{"compound": "Zn₃Cd₂S₂Se₃", "space_group": "No. 160", "method": "DFT (PBEsol)", "calculated smallest direct gap [eV]": 0.684}
{"compound": "MnHfBr6", "space_group": "R-3", "method": "HSE06 hybrid DFT", "lowest zone-center optical phonon frequency (negative if imaginary) [1/cm]": 55.58}